Li5NbO5 (space group C2/c), neutral Nb-on-Li antisite (site 1 of 3), 44-atom cell; r²SCAN; net spin magnetic moment per cell: 2 Bohr magnetons; maximum site-projected spin moment: 0.805 Bohr magnetons
wolframite-type ScNbO4 (space group P2/c), Ta substituting for Sc, 1 in 4; r²SCAN; net spin magnetic moment per cell: 2 Bohr magnetons; maximum site-projected spin moment: 0.466 Bohr magnetons
GaAlBN$_3$ (space group P2$_1$, no. 4), neutral gallium vacancy, supercell size: 36 atoms; r²SCAN; net spin magnetic moment per cell: 3 Bohr magnetons; maximum site-projected spin moment: 0.515 Bohr magnetons
TiCoNiZn (space group F-43m), Pd substituting for Co, 1 in 8; r²SCAN (remark: doubtful); net spin magnetic moment per cell: 8.934 Bohr magnetons; maximum site-projected spin moment: 1.389 Bohr magnetons
Cs5HF4 (space group I4/m), neutral Cs vacancy (next to 4 F and 2 H), 30-atom cell; GGA-PBEsol; net spin magnetic moment per cell: 1 Bohr magnetons; maximum site-projected spin moment: 0.313 Bohr magnetons
sodium barium iridium hydride (NaBaIrH$_6$) (space group F$\bar{4}$3m, no. 216), cadmium dopant on an iridium site, 1 in every 4 substituted; PBEsol+SOC; net spin magnetic moment per cell: 0.993 Bohr magnetons; maximum site-projected spin moment: 0.075 Bohr magnetons; highest atom-resolved orbital moment m$_L$ in absolute value: 0.006 Bohr magnetons
cadmium iron oxide (CdFe$_2$O$_4$) (space group I4$_1$/amd, no. 141), neutral fluorine interstitial defect, supercell size: 28 atoms; MS-B86bl; net spin magnetic moment per cell: 1 Bohr magnetons; maximum site-projected spin moment: 4.029 Bohr magnetons
Mg3Zn3S4Se2 (space group P3m1), Ga substituting for Zn (site 2 of 3), 1 in 12; r2SCAN+D3(BJ) (remark: doubtful: the moment doesn't fit the electron count, so bands are partly filled on this k-mesh); net spin magnetic moment per cell: 0.559 Bohr magnetons; maximum site-projected spin moment: 0.156 Bohr magnetons
La$_2$GeMoO$_8$ (space group I$\bar{4}$, no. 82), neutral lanthanum vacancy (site 2 of 2), supercell size: 24 atoms; PBEsol+SOC; net spin magnetic moment per cell: 2.99 Bohr magnetons; maximum site-projected spin moment: 0.519 Bohr magnetons; highest atom-resolved orbital moment m$_L$ in absolute value: 0.001 Bohr magnetons
vanadium niobium molybdenum telluride (V$_2$NbMoTe$_8$) (space group Pmm2, no. 25), tin dopant on a vanadium site (site 1 of 2), 1 in every 4 substituted; r²SCAN (remark: doubtful); net spin magnetic moment per cell: 5.17 Bohr magnetons
indium aluminum nitride (InAl$_2$N$_3$) (space group R3, no. 146), neutral nitrogen vacancy (site 4 of 4), supercell size: 24 atoms; GGA-PBEsol (remark: doubtful); net spin magnetic moment per cell: 0.122 Bohr magnetons; maximum site-projected spin moment: 0.009 Bohr magnetons
yttrium scandium indium nitride (Y$_2$Sc$_2$In$_3$N$_7$) (space group R3m, no. 160), neutral indium vacancy (site 1 of 3), supercell size: 42 atoms; r²SCAN (remark: doubtful: the moment doesn't fit the electron count, so bands are partly filled on this k-mesh); net spin magnetic moment per cell: 2 Bohr magnetons; maximum site-projected spin moment: 0.375 Bohr magnetons
ordered Ga$_{0.75}$Al$_{0.25}$P$_{0.5}$As$_{0.5}$ (space group Cmm2, no. 35), neutral gallium on the arsenic site, supercell size: 32 atoms; LDA (remark: doubtful); net spin magnetic moment per cell: 0.070 Bohr magnetons
intermetallic V$_4$CrFe$_3$ (space group P4/mmm, no. 123), neutral chromium vacancy, supercell size: 32 atoms; vdW-DF2 (remark: doubtful); net spin magnetic moment per cell: 7.692 Bohr magnetons
ordered W$_{0.2}$Mo$_{0.8}$S$_{1.6}$Se$_{0.4}$ (space group Cm, no. 8), iron dopant on a molybdenum site (site 3 of 4), 1 in every 12 substituted; r2SCAN+D3(BJ); net spin magnetic moment per cell: 2 Bohr magnetons; maximum site-projected spin moment: 2.000 Bohr magnetons
cubic antiperovskite Ca$_3$GeO, chlorine dopant on a germanium site, 1 in every 8 substituted; GGA-PBEsol (remark: doubtful); net spin magnetic moment per cell: 0.302 Bohr magnetons; maximum site-projected spin moment: 0.016 Bohr magnetons